Calculated properties

* iridium (Ir) [Fm-3m], cleavage through a sheet of Ge on Ir sites in the (111) plane, Γ_Ge = 3.91 nm⁻² (1 per 4 primitive 2D cells), cell charge q = 0, cleaved between atomic planes spaced by 2.22 Å: r2SCAN energy per unit area to pull the two halves far apart without relaxation 4.501 J m-2
* a-Ga-Zn-O (cation ratio Ga:Zn = 1:5), O atom (bonded to 4 Zn; 2.81 Å from the defect) at an O vacancy (charge +2; the missing O was bonded to 5 Zn; nearest metals Zn at 2.3 Å, Zn at 2.3 Å, Zn at 2.4 Å, Zn at 2.6 Å and Zn at 2.7 Å): LAK on r²SCAN geometries (remark: such values missed their lab check; a learned potential made the glass; includes a lasting rearrangement of the glass) NQCC C_Q for ¹⁷O -4.24 MHz
* hydroxylated MgO(111), with 13.1 bridging OH per nm², surface O atom (bonded to H and 3 Mg, and to C of the adsorbate; donating an H bond to O; 0.3 Å above the adsorbate-free surface's top heavy atom) beside intact adsorbed CF2, coverage 1.09 per nm²: PBEsol ΔSCF on r²SCAN+rVV10 geometries (remark: its lab check passed, but had no case like this; at best metastable, as a reacted form is lower) O 1s BE (vs. E_vac of the adsorbate-free surface, one-point calibration to experiment) 536.03 eV, O 1s relative binding energy (substrate line set to zero) 3.66 eV
* clean InAs(110) slab, surface As atom (bonded to H and 3 In; 0.4 Å below the adsorbate-free surface's top heavy atom) beside the adsorbed product of the step H2 → H* + H* (H2 dissociates at a bond to H), surface coverage 0.64 nm⁻²: r²SCAN+rVV10 (remark: the product may have lower forms) interatomic distance between bonded As and H atoms 1.51 Å, smallest bonded As–In distance 2.63 Å, maximum As–In bond length 2.75 Å
* P42/nmc tetragonal ZrO2 containing 6.25% magnesium and 6.25% tungsten on the metal sites, stress-free, Zr28Mg2W2O64 SQS supercell, one configuration: LDA (remark: not checked against measurements; the tetragonal cell is distorted, and is tetragonal only on average) shortest pseudocubic lattice parameter 5.024 Å, intermediate pseudocubic lattice parameter 5.033 Å, pseudocubic long-axis length 5.160 Å
* fluorine-on-oxygen substitutional defect in InGaZnO4 (amorphous, 270 K/ps cooling), oxygen position formerly bound to gallium (1.80 Å) and indium (2.16, 2.17 Å), electron chemical potential at the CBM, atomic references ½F2 and ½O2: HISS (remark: a learned potential made the glass; not checked against measurements; one site in one model; includes a lasting rearrangement of the glass) E_f (q = +1) -0.29 eV
* V_O with added F near the a-La2O3/a-SiO2 interface, d_int = 0.3 Å (in a-SiO2, from interface #1): HSE06 (remark: one site in one model; not checked against measurements) F binding energy at fixed charge state q = +1 (free-atom reference, positive = bound) 6.98 eV, F binding energy at fixed charge state q = 0 (free-atom reference, positive = bound) 4.58 eV, binding energy of F relative to a free F atom (positive if bound), Fermi level at the VBM of amorphous La2O3 4.21 eV, F binding energy with EF at midgap of a-La2O3 (free-atom reference, positive = bound) 6.57 eV
* aqueous reaction Si(NHSiH3)(OH)2-NHSiH3 + HF + H3O⁺ (Si–N cleavage, silicon nitride cluster model), associative route in 1 M pre-associated etchant with 3 extra explicit solvent waters, an alternative to the lowest-lying route located: LC-ωPBE-D3(BJ)/SMD//B3LYP-D4 (remark: this method missed its lab check; rough, as a constrained structure stands in for a saddle; ωB97M-V's Si-N barriers are far below those from measured etch rates) ΔG‡(25 °C, largest rise from reactants or any earlier minimum) 33.5 kJ mol⁻¹
* titanium(III) nitride (TiN) [Fm-3m], Ga substituting for Ti (GaTi): r2SCAN (remark: not checked against measurements) defect formation energy of dissolved Ga, chemical potentials fixed by bulk Ga and bulk Ti 4.36 eV
* the reaction Mo(CH2CHCHCH2)3* → Mo(CH2CHCHCH2)2* + CH2CHCHCH2* on Mo(110) precovered with 1.7 CH2CHCHCH2 per nm², 1.75 nm² cell: rev-vdW-DF2 (remark: this method missed its lab check on clean surfaces' barriers; the barrier may be far too high, as the path may not begin at the reactant's lowest pose; a lower path, on which other bonds change too, may exist; any barrier to entering the layer is left out; only an estimate, as no saddle converged) ETS relative to the gas-phase reactant -1.34 eV
* gaseous Ni(C14H14) (C14H14 has SMILES C(=CCc1cc[cH-]c1)Cc1cc[cH-]c1), from the crystal with space group P21/c, 8 formula units per primitive cell: rev-vdW-DF2 total dipole moment μ_tot 0.33 D, mean Ni-C bond length 2.167 Å
* Ga at the coincidence interface of Cu(111) with N-terminated TiN(111), substituting on the most open Cu site, one solute atom per 0.66 nm², matched at 4:3 surface cells, rotated by 30°, TiN strained by -2.4% and -2.4%: r2SCAN (remark: not checked against measurements; an idealized interface, with no sites tried inside the TiN) segregation energy ΔE_seg from a bulk Cu substitutional site (negative if bound) 0.04 eV
* acid hydrolysis of the W–O bond in the WO3 cluster model WO2(OH)-OWO2OH by aqueous H3O⁺, reactants plus 6 explicit H2O, etchant conc. 1 M, hydrolysis route: ωB97M-V/SMD//B3LYP-D4 (remark: this method missed its lab check; the metal has fewer neighbors than in many solids, so may react far more easily than its film; the metal may hold too few waters; ωB97M-V's barriers on metals are below measured ones; forms with a further bridge, which can be much lower, were left out) gas-phase electronic term ΔE‡_gas of the Gibbs energy of activation at 25 °C 71.3 kJ mol⁻¹, solvation part of ΔG_act (continuum model, T = 25 °C) -22.0 kJ mol⁻¹, vibrational zero-point term in the activation Gibbs energy at T = 25 °C 1.5 kJ mol⁻¹, thermal enthalpy term ΔH‡_therm of the Gibbs energy of activation at 25 °C -0.7 kJ mol⁻¹, entropic contribution (−TΔS‡) to the Gibbs free energy of activation at 25 °C -0.9 kJ mol⁻¹
* hafnium(III) nitride (HfN) [Fm-3m], dissolved Cd, rich limits from the elemental reference phases or the onset of spontaneous vacancy formation, neglecting secondary compound phases: RPBE on r²SCAN geometries (remark: not checked against measurements) Hf-rich equilibrium activation enthalpy of interstitial diffusion, with its most stable site as the zero of energy 10.55 eV, N-rich equilibrium activation enthalpy of interstitial diffusion, with its most stable site as the zero of energy 11.32 eV
* zinc-blende gallium monophosphide, Ca interstitial defect (Ca_i), at the lowest point of the migration energy curve: r2SCAN (remark: not checked against measurements) principal value of the isotropic elastic dipole tensor, P, for q = +2 and EF = E_VBM (positive = expansive) 15.1 eV
* Hf(OH)4(H2O)2 + C3H7NO3 = Hf(C3H6NO3)(OH)3(H2O) + 2 H2O (aqueous), ligand, in any protonation state: L-serinate: ωB97M-V/C-PCM//B3LYP-D4 with no outer waters (remark: not checked against measurements, and ωB97M-V/SMD's mean absolute error on binding constants is 9.3 log units) log_10 K (25 °C) 5.5
* α-quartz SiO2(0001) carrying 9.7 F/nm², where 1.4 O/nm² were each replaced by 2 F, cell area 1.44 nm²: r²SCAN+rVV10 (remark: from a provisional projection) mean ICOHP for F-Si pairs where the added F binds to 1 Si -9.19 eV, mean fluorine–silicon bond order (ICOBI) for added fluorine bound to 1 Si 0.68
* Ge(111) capped by a monolayer of H, one on each topmost Ge, etch step (*Ge)GeH3 + H(g) → *Ge• + GeH4(g) (H• breaking the last Ge-Ge back bond), cell area 1.25 nm²: HSE06-D3(BJ)//r²SCAN+rVV10 with a CCSD(T) cluster correction (remark: not checked against measurements) ΔE_rxn (separated reactants → separated products) -0.91 eV, energy of reaction from the isolated reactants to the adsorbed products, without desorption -1.14 eV, reaction energy of the product desorption step 0.23 eV
* TiRu [Pm-3m], Na substituting for Ru (NaRu): PBEsol on r²SCAN geometries (remark: not checked against measurements) defect formation energy of dissolved Na, chemical potentials fixed by bulk Na and bulk Ru 4.12 eV
* Si(100)-(2×1) passivated with one F per dimer atom (two per dimer), etch step (*Ge)2(*SiF)SiF + F(g) → Si-F-Si, with the radical bridging the two atoms whose bond has parted (F• breaking the Si-Si dimer bond; Ge in place of two of the site's Si neighbours), cell area 1.18 nm²: RPBE//r²SCAN+rVV10 (remark: not checked against measurements; the product isn't quite the equation's) product energy relative to the isolated reactants, at the most favourable site found -3.57 eV
* bare tetragonal SrTiO3(001), TiO2-ended, etch step Br2(g) → Br (on 1 O) + Br (on 1 Ti) (Br2 breaking its Br-Br bond), 1.21 nm² cell: rev-vdW-DF2//r²SCAN+rVV10 (remark: not checked against measurements) adsorption energy before reaction (negative if bound) -0.71 eV, E(product) − E(separated reactants) -0.61 eV
* MFM capacitor at 0 V (ferroelectric: Pca21 Hf0.5Zr0.5O2 (001), both electrodes: Si-terminated CoSi2 (001)), 8 cation planes thick, ordered alloy, fluorite-type CoSi2 strained to fit the film, abrupt single-domain model, polarization counted from cubic fluorite, with 1/2 O added and 1/2 H added for each outermost cation at its top interface, polarized toward the top interface, planes counted from the interface that the polarization points away from: r²SCAN+rVV10 (remark: not checked against measurements; the electrode is strained by up to 5.1%; an electrode reconstructed) mean QTAIM charge of the cations in cation plane 7 2.67 e, mean QTAIM charge of the cations in cation plane 8 2.60 e
* the reaction SiCl2* → SiCl* + Cl* on Rh(100): harmonic transition-state theory on RPBE//rev-vdW-DF2 (remark: the saddle is mainly another motion than the bond's breaking) log₁₀ of the forward rate constant kf (s⁻¹) at 200 °C 9.9, log₁₀ of the forward rate constant kf (s⁻¹) at 300 °C 10.3, log₁₀ of the forward rate constant kf (s⁻¹) at 400 °C 10.6, log10 of the backward rate constant in site⁻¹ s⁻¹ at 300 °C and unit coverages -0.3, log10 of the reaction probability per incident gas molecule at 300 °C 0.0
* a-Ga-Zn-O (cation ratio Ga:Zn = 1:2), Ga atom (neighbours O at 1.85, 1.92, 1.94, 2.05 and 2.08 Å; nearest metal Ga at 2.79 Å; 5.01 Å from the defect) at an O vacancy holding one H (charge 0; as H on metal; the missing O was bonded to 4 Zn; nearest metals Zn at 1.5 Å, Zn at 1.6 Å, Zn at 1.8 Å, Zn at 2.4 Å and Zn at 3.5 Å): r2SCAN (remark: a learned potential made the glass; this form is never the stable one in HSE06) local s spin magnetization inside the PAW sphere 0.002 electrons, p-orbital spin population in the atom's PAW sphere 0.002 electrons, nd↑ − nd↓ in the atom's PAW sphere 0.001 electrons
* ferroelectric orthorhombic hafnium(IV) oxide, W substituting for Hf (WHf), M_tot = 0 μ_B at q = -4, M_tot = 1 μ_B at q = -5: HISS + one-dimensional multiphonon theory with HSE06 coupling (remark: one charge is never the lowest (negative U); an unsure charge correction; the repulsion is overstated; such values missed their lab check badly, and real capture can be far faster) σn (direct multiphonon, 300 K, q = -4) 9.2e-23 cm²
* a-In-Ga-O (cation ratio In:Ga = 1:2), Ga atom (bonded to 4 O; to 5 O without the defect; 2.92 Å from the defect) at an O vacancy (charge 0; the missing O was bonded to 3 Ga; nearest metals Ga at 1.5 Å, In at 2.2 Å, Ga at 2.8 Å, Ga at 2.9 Å and Ga at 3.4 Å): HSE06 on r²SCAN geometries (remark: such values missed their lab check; a learned potential made the glass) ⁷¹Ga quadrupole coupling C_Q (eQV_zz/h) -27.2 MHz
* baddeleyite (zirconium(IV) oxide), Mn substituting for Zr (MnZr), charge -2, spin 5/2, about C1 symmetry, nucleus: O with 2 Zr at 1.97 to 2.08 Å and 1 Mn at 2.09 Å, 2.09 Å from the atom with the most spin: DD-PBE0 on HSE06 geometries a_iso(¹⁷O) -7.88 MHz, ¹⁷O dipolar hyperfine coupling T (A∥ = a_iso + 2T) -1.20 MHz, oxygen-17 quadrupole coupling constant (QCC) 0.32 MHz, Voronoi atomic spin population ρ 0.052 electrons
* N vacancy in the near-interface region of Si3N4 on polar-face GaN, Si3N4/GaN interface #1 (Ga-polar, (0001)), 1.2 Å on the amorphous Si3N4 side: r2SCAN (remark: one site in one model; the same calculation in HSE06 missed its lab check) Et − Ev (+1/0), GaN 2.13 eV, Et − Ev (0/-1), GaN 2.31 eV
* gas-phase ion-pair formation e⁻ + Zr(NMe2)3(SMe) → Zr(NMe2)2(SMe)⁺ + NMe2⁻ + e⁻: ωB97M-V//ωB97X-D3(BJ) (remark: not checked against measurements) thermochemical threshold at 0 K 8.94 eV
* hydroxyl-terminated β-Ga2O3(010), 5.8 terminal OH and 5.8 bridging OH per nm², reaction O-H* + Ta(NMe2)5 → O-Ta(NMe2)4* + HNMe2 (first ligand exchange), surface supercell of 1.37 nm²: rev-vdW-DF2//r²SCAN+rVV10 (remark: r2SCAN+rVV10 missed its lab check on barriers; other bonds change too; the path ends above the lowest product, and the step's own rise may be far lower) effective energy barrier including the desorption step (largest climb from any state to any later state) 0.50 eV
* wurtzite aluminium nitride [P63mc], Ni substituting for Al (NiAl), charge -1, spin 1, about Cs symmetry, nucleus: Al with 4 N at 1.85 to 1.92 Å, 3.06 Å from the atom with the most spin: r²SCAN on HSE06 geometries (remark: the isotropic part lacks core polarization) isotropic component of the aluminum-27 hyperfine interaction -2.37 MHz, axial part b of the aluminum-27 hyperfine interaction (A∥ = A_iso + 2b) 0.52 MHz
* α-gallium mononitride, Li substituting for Ga paired with Al substituting for Ga (LiGa–AlGa), charge -1, spin 1/2, about C1 symmetry, nucleus: Al with 4 N at 1.83 to 1.92 Å, part of the defect, 3.87 Å from the atom with the most spin: r²SCAN on HSE06 geometries quadrupole coupling constant CQ(²⁷Al) -6.02 MHz, Voronoi atomic spin population ρ -0.001 electrons